monoclinic MoTe₂O₇ (P2₁/c) was studied in r²SCAN+rVV10, where its formation energy equals -1.49 eV/atom.
Within r²SCAN, L10 CoNi is found to have a formation energy of -0.01 eV/atom.
Within r²SCAN, rhombohedral Ni₃CoO₆ (R3) is found to have a formation energy of -1.14 eV/atom.
tetragonal Rb₂KMg₂F₇ (I4/mmm) was studied in r²SCAN+rVV10, where its formation energy equals -3.50 eV/atom.